Calculated properties

## C2/c SrGeO3(11-1)/Fm-3m LiCl(100) junction
r2SCAN+rVV10 results
work of separation: 0.502 J/m²
shortest distance across: 1.80 Å
interface dipole: -0.0428 eV

## P-62m TaN(10-11)/Im-3m W(110) junction, lattice match 2
r2SCAN+rVV10 results
work of separation: 4.21 J/m²
shortest distance across: 1.96 Å
contact potential: -0.887 eV

## P-3m1 TiSe2(0001) on Fm-3m PbSe(100)
r2SCAN+rVV10 results
remark: this method failed a lab check: work of separation
work of separation: 0.421 J/m²

## P2_1/m TiS3(001)/P2_1/c NdSe2(100) junction
r2SCAN+rVV10 results
work of separation: 0.298 J/m²
shortest distance across: 3.36 Å
interface dipole: -0.113 eV

## Au(001) coating on Ta2C(0001)
r2SCAN+rVV10 results
work of separation: 4.41 J/m²
work of adhesion (at most twice the metal's surface energy): 2.79 J/m²
contact angle: 0 degrees
spacing: 2.13 Å

## Im-3m Ta(100)/Fm-3m CaTe(100) junction
r2SCAN+rVV10 results
remark: this method failed a lab check: work of separation
work of separation: 1.35 J/m²

## P4_12_12 TeO2(101)/F-43m ErAuSn(100) junction
r2SCAN+rVV10 results
work of separation: 1.24 J/m²
shortest distance across: 2.13 Å
interface dipole: -0.305 eV

## Fm-3m BaO(100)/Pnma GdScO3(001) junction
r2SCAN+rVV10 results
work of separation: 0.922 J/m²
shortest distance across: 2.12 Å
interface dipole: -1.91 eV

## Pm-3m YB6(111)/Fm-3m Cu(111) junction, lattice match 2
r2SCAN+rVV10 results
work of separation: 2.32 J/m²
shortest distance across: 2.03 Å
contact potential: -0.721 eV

## P6/mmm CoSn(10-10) on Pnna GeAsSe(001)
r2SCAN+rVV10 results
remark: this method failed a lab check: work of separation
work of separation: 0.948 J/m²

## F-43m BAs(111)B/P6_3/mmc InSe(0001) junction
r2SCAN+rVV10 results
work of separation: 0.235 J/m²
shortest distance across: 3.48 Å

## P-3m1 HfS2(0001)/Fm-3m GeTe(111) junction
r2SCAN+rVV10 results
work of separation: 0.261 J/m²
shortest distance across: 2.94 Å
interface dipole: 0.523 eV